First-principles data

At the r2SCAN+rVV10 level, a shorted thin-film capacitor of wurtzite-structured Al$_{0.67}$Sc$_{0.33}$N(0001) with Ti-terminated TiN(111) as top and bottom electrodes (8 cation planes thick, ordered alloy with zigzag chains of the rarer cation, rock-salt TiN strained to fit the film, single domain, with Y in place of all the outermost cations at its top interface, polarized toward the top interface, at the interface that the polarization points away from) (remark: not checked against measurements; the electrode is strained by up to 5.6%; an interface reacted) shows a number of contacts per unit area between film Sc and electrode Ti atoms of 14.5 per nm², a minimum d(Sc–Ti) across the interface (film Sc, electrode Ti) of 2.69 angstrom and an avg. contact length, film Sc to electrode Ti of 3.17 angstrom.